First-principles data

According to r2SCAN with HSE06 band edges, O on P's site in IrSbP (P21/c) (in the growth that favours it most) (remark: further charges may be stable) has a defect formation energy E^f for a mid-gap Fermi level of 2.65 eV.